DFT results

r2SCAN+rVV10 run on BaMgHg2O4 (I4/mcm) finished: ΔHf = -1.70 eV/atom
r2SCAN meta-GGA run on monoclinic sodium lutetium oxide NaLuO₂ (C2/m) finished: ΔHf = -3.06 eV/atom
r2SCAN+U run on cubic barium iron protactinium oxide Ba₂FePaO₆ (Fm3̄m) finished: ΔHf = -3.17 eV/atom
DFT (PBE) run on orthorhombic Mg₆CoNi₂ intermetallic (C222) finished: ΔHf = -0.10 eV/atom
r2SCAN meta-GGA run on BaCuSe2 (P4/nmm) finished: ΔHf = -1.11 eV/atom
r2SCAN+rVV10 run on rhombohedral TlSBr₇ (R3) finished: ΔHf = -0.22 eV/atom
r2SCAN+rVV10 run on orthorhombic cesium nickel oxide Cs₂NiO₃ (Cmcm) finished: ΔHf = -1.26 eV/atom
r2SCAN meta-GGA run on hexagonal MgPtAu₄ intermetallic (P6̄) finished: ΔHf = -0.26 eV/atom
HSEsol run on Rb2CuInBr6 (P21) finished: ΔHf = -1.26 eV/atom
r2SCAN+U run on monoclinic cobalt metaborate (Pc) finished: ΔHf = -2.26 eV/atom
r2SCAN meta-GGA run on tetragonal MnHgSn intermetallic (P4/nmm) finished: ΔHf = 0.04 eV/atom
r2SCAN+rVV10 run on Tl2ZnI4 (P21) finished: ΔHf = -0.71 eV/atom
r2SCAN meta-GGA run on Li2BaCaN2 (P-4m2) finished: ΔHf = -0.64 eV/atom
r2SCAN+rVV10 run on hexagonal lutetium(III) fluoride (P6₃/m) finished: ΔHf = -4.43 eV/atom; vs measured: LuF3 (orthorhombic, Pnma): formation enthalpy = -1680 kJ/mol (298 K)
r2SCAN meta-GGA run on monoclinic SiB₂O₅ (Cc) finished: ΔHf = -2.64 eV/atom
r2SCAN meta-GGA run on VFe (Cmmm) finished: ΔHf = -0.03 eV/atom